Interstitial Ir in monoclinic HfO2 (P21/c) (in its lowest form at each charge) was studied in DD-r2SCAN (remark: not checked against measurements), where its relaxation volume (charge +2, Fermi level at the valence band top) equals 10.0 Å³ and its relaxation volume (charge +2, Fermi level at the conduction band bottom) equals 12.5 Å³. Within rev-vdW-DF2//r2SCAN+rVV10, the etch step (*Si)SiF3 + HF(g) + NH3(g) → *SiH + NH3(g) + SiF4(g) (HF breaking the last Si-Si back bond, with NH3 as the proton's relay; once the site has reacted with 2 HF) on mono-H-terminated Si(111), one H per top-layer Si (A = 1.15 nm² per surface cell) (remark: not checked against measurements) is found to have a co-adsorption energy of both molecules before reaction (negative if bound) of -0.91 eV, a reaction energy (from the separated reactants to the separated products) of -1.59 eV, a reaction energy (from the separated reactants to the adsorbed products, before desorption) of -1.93 eV and a desorption energy of both gaseous products of 0.35 eV. Within r2SCAN+rVV10, a top La atom (originally bonded to 6 O) carrying 2 OCH3 (the surface has 2 H on its O atoms) on pristine (0001) facet of h-La₂O₃ (A = 1.20 nm² per surface cell) is found to have a Bader charge of the La atom of 2.13 e, a total Bader charge of the ligands of -1.50 e, an outward displacement of the La atom of 0.19 Å, a length of the La atom's shortest bond to the surface of 2.35 Å and a number of the La atom's remaining bonds to the surface of 6. Within r2SCAN+rVV10, the reaction WF5* + H2 → WHF4* + HF on amorphous SiO₂ surface of 4.1 OH/nm² carrying the O-WF₅* product of the WF₆ step O-H* + WF₆ → O-WF₅* + HF (slab cell with a surface area of 1.45 nm²) (remark: one patch of a glass that a learned potential made; the reference surface relaxed to a lower form; the slab has a lower form) is found to have a length of the new W-H bond in the product of 1.69 Å. the reaction AlCpCl2* → AlCpCl* + Cl* on Al-terminated θ-CuAl2(001) was studied in harmonic transition-state theory on rev-vdW-DF2 (remark: this method missed its lab check on barriers; the saddle has no imaginary mode on a rigid slab), where its log10 of the forward rate constant in s⁻¹ (200 °C) equals 6.7, its log10 of the forward rate constant in s⁻¹ (300 °C) equals 7.3, its log10 of the forward rate constant in s⁻¹ (400 °C) equals 7.8, its log10 of the backward rate constant in s⁻¹ (300 °C, per site at unit coverages) equals 8.0 and its log10 of the reaction probability per collision from the gas (300 °C) equals 0.0. Within rev-vdW-DF2 on r2SCAN+rVV10 geometries, one In atom on free-standing monolayer 1H-MoSe2 with one Se vacancy in the upper face (remark: the same calculation in r2SCAN+rVV10 missed its lab check) is found to have a binding energy (at its deepest site, against the free atom, positive if bound) of 2.37 eV, an energy relative to the free atom (at the transition state for passing through) of 3.13 eV, an energy relative to an adatom on the pristine sheet (at its deepest site) of -1.31 eV and an energy relative to an adatom on the pristine sheet (at the transition state for passing through) of 4.20 eV. Within B3LYP-D4/C-PCM, the fourth transition state in the aqueous cleavage of the Si-O bond of SiF2-O in the ring SiF2O(SiH2O)4 (a cluster model of SiO2) by acid hydrolysis with H3O⁺ (3 further explicit waters, etchant at 1 mol/L, associative path; at this point: Si-O breaks) is found to have a Si-O distance (bond to the leaving group) of 2.308 Å and a magnitude of the imaginary frequency of 132 cm-1. Within r2SCAN on HSE06 geometries, a N vacancy adjacent to a Si vacancy (V(N)–V(Si)) in beta-N₄Si₃ (charge 0, spin 1/2, on the N site with 3 Si at a mean 1.73 Å, about Cs symmetry, nucleus: Si with 4 N at 1.62 to 1.78 Å, 3.39 Å from the atom with the most spin, mean of 2 alike) is found to have a net spin on the atom (in its Voronoi cell) of 0.001 electrons.